{"formula": "CSe2", "sg": "Pnma", "xc": "r2SCAN+D3(BJ)", "E_f [eV/atom]": 0.7}
{"formula": "NiHfGe2", "sg": "Pmn21", "case": "(100)-plane biaxial strain: +1.5%", "xc": "PET-OMAD-S (machine-learned potential)", "strain-induced change in total energy [meV/atom]": 3.641, "average in-plane normal stress (+ tensile, − compressive) [GPa]": 2.404}
{"formula": "TiNi4Cu5", "sg": "P4/mmm", "case": "on the lattice of TiNi4Al5", "xc": "mBEEF", "remark": "doubtful: the cells may be in different spin or electronic states, so their differences needn't come from the stated change", "D(E) averaged from about 0.2 eV below to about 0.2 eV above EF [states/eV per atom]": 0.755}
{"formula": "ZnCaSi", "sg": "P63/mmc", "case": "(0001) in-plane biaxial strain of -2.25%, no out-of-plane cell relaxation", "xc": "DFT (r2SCAN)", "D(E) averaged from about 0.2 eV below to about 0.2 eV above EF [states/eV per atom]": 0.241, "strain-induced change in total energy [meV/atom]": 14.53, "average in-plane normal stress (+ tensile, − compressive) [GPa]": -4.878}
{"formula": "BaCu2O2", "sg": "I41/amd", "case": "+1% uniaxial strain along [001]", "xc": "optB88-vdW", "strain-induced change in total energy [meV/atom]": 0.588, "uniaxial normal stress (compression negative) [GPa]": 1.119}
{"formula": "SnZnPb2Te4", "sg": "P4/mmm", "case": "at a pressure of 1 GPa", "xc": "DFT (r2SCAN)", "unit-cell edge length a [angstrom]": 4.470, "length of lattice vector c [angstrom]": 12.46, "ρ_calc [g cm⁻³]": 7.397, "nearest-neighbor distance averaged over all atoms [angstrom]": 3.009, "minimum first-shell distance around Pb [angstrom]": 3.043, "maximum distance from Pb to its first-shell neighbors [angstrom]": 3.186}
{"formula": "SnHf3", "sg": "Pm-3n", "xc": "DFT (r2SCAN)", "ρ_calc [g cm⁻³]": 12.62, "nearest-neighbor distance averaged over all atoms [angstrom]": 2.863, "unit-cell edge length a [angstrom]": 5.562, "mean distance between the hafnium site and the 14 closest atoms [angstrom]": 3.232}
{"formula": "CdIr2Sc", "sg": "Fm-3m", "xc": "DFT (PBEsol)", "volume [Å^3/atom]": 16}